Calculated properties

* ordered WS₀.₅Se₁.₅, 2D slab, uniaxially strained in-plane by +1.6%, normal to a shortest lattice vector: DFT (r2SCAN) (remark: doubtful) ionization potential 5.63 eV
* As4Se3S3, sheet: DFT-PBEsol (remark: doubtful) ionization potential 5.36 eV
* MoW3S2Se6, sheet, +3% biaxial strain in its plane: PW91 (remark: doubtful) ionization potential 5.19 eV
* WSSe, 2D slab: DFT-PBEsol (remark: doubtful) ionization potential 5.32 eV
* GeSb₂Se₄, 2D slab: hybrid DFT (HSE06) (remark: doubtful) ionization potential 5.94 eV
* BiSbS₃, 2D slab: DFT-PBEsol ionization potential 5.92 eV
* MoO₃, 2D slab: HSE06@PBE ionization potential 9.58 eV
* InS, 2D slab, lattice parameters set to InSe values: HSEsol ionization potential 6.74 eV
* Pt₃GeSe₄, 2D slab: LAK (remark: doubtful) ionization potential 5.58 eV
* Bi₃SbTe₆, 2D slab, under an in-plane biaxial strain of +2.4%: DFT-PBE ionization potential 5.32 eV
* ReNbS₂Te₂, 2D slab, under an in-plane biaxial strain of +2.4%: DFT-PBE (remark: doubtful) ionization potential 4.24 eV
* NiPtO₄, 2D slab, under an in-plane biaxial strain of +2%: DFT (r2SCAN) ionization potential 7.65 eV
* GeSnS2Se2, sheet, +2.4% uniaxial strain along a shortest lattice vector: DFT-PBEsol ionization potential 6.09 eV
* PtSSe, 2D slab: DFT (r2SCAN) (remark: doubtful) ionization potential 6.62 eV
* SnPtSe₄, 2D slab, in-plane uniaxial ε = +2.4%, ⊥ shortest lattice translation, other dimensions kept constant: DFT (r2SCAN) ionization potential 5.84 eV
* TlGaSSe, 2D slab: BLYP (remark: doubtful) ionization potential 5.11 eV
* ordered Hf₀.₇₅Ti₀.₂₅S₂, 2D slab: DFT-PBE ionization potential 6.14 eV
* HfSSe, 2D slab: hybrid DFT (HSE06) ionization potential 6.19 eV
* ordered W₀.₅Mo₀.₅Se₂, 2D slab, under an in-plane biaxial strain of +1%: PBE+SOC ionization potential 5.07 eV
* CdPb3O4, sheet: RPBE (remark: doubtful) ionization potential 4.43 eV
* ScGeBiS₄, 2D slab: hybrid DFT (HSE06) (remark: doubtful) ionization potential 6.96 eV
* ordered W₀.₅Mo₀.₅Se₁.₅S₀.₅, 2D slab: PBE+SOC (remark: doubtful) ionization potential 5.32 eV
* SnI₂, 2D slab, lattice parameters set to PbI₂ values: SCAN ionization potential 6.12 eV
* ZrSSe, 2D slab, lattice parameters set to SnSSe values: hybrid DFT (HSE06) ionization potential 6.44 eV